First-principles data

Q: What does GGA-PBEsol give for TiO2(B) (space group C2/m) (+1% uniaxial strain along [100])?
A: The strain energy per atom is 0.676 meV atom⁻¹ and the uniaxial stress (tension positive) is 2.021 GPa.

Task: estimate the PET-OMAD-S (machine-learned potential) result for In₂CaTe₄ (space group I422) (-4.5% biaxial strain in the (001) plane).
Answer: strain energy per atom 24.12 meV atom⁻¹ and mean in-plane stress σ∥ (positive = tensile) -2.827 GPa

Task: estimate the PET-OMat-S (machine-learned potential) result for Ta3Cr2 (space group I4/mmm) (+1.2% biaxial strain in the (001) plane).
Answer: strain energy per atom 4.740 meV atom⁻¹ and mean in-plane stress σ∥ (positive = tensile) 3.999 GPa

Task: estimate the r2SCAN+rVV10 result for Pt₂SnHfS₈ (space group P2/m) (-2% biaxial strain in the (001) plane).
Answer: strain energy per atom 10.41 meV atom⁻¹ and mean in-plane stress σ∥ (positive = tensile) -4.068 GPa

Task: estimate the MEAM (force field) result for Pd₅Fe₃ (space group P4/mmm) (-0.8% uniaxial strain along [100]).
Answer: strain energy per atom 0.529 meV atom⁻¹ and uniaxial stress (tension positive) -1.558 GPa

Q: What does SevenNet-l3i5 (machine-learned potential) give for Ni₁₅CoFe₄ (space group P4/mmm) (-3% uniaxial strain along [110])?
A: The strain energy per atom is 8.114 meV atom⁻¹ and the uniaxial stress (tension positive) is -8.278 GPa.

Task: estimate the PET-OMAD-S (machine-learned potential) result for Pd₂W₃ (space group I4/mmm) (+2% biaxial strain in the (110) plane).
Answer: strain energy per atom 2.499 meV atom⁻¹ and mean in-plane stress σ∥ (positive = tensile) 1.006 GPa

Task: estimate the SevenNet-l3i5+D3(BJ) (machine-learned potential) result for SnZrPb₂O₆ (space group Pmm2) (-1% biaxial strain in the (001) plane).
Answer: strain energy per atom 2.307 meV atom⁻¹ and mean in-plane stress σ∥ (positive = tensile) -2.590 GPa